{"compound": "tetragonal SrNbO3", "method": "HSE06", "formation energy [eV/atom]": -2.88}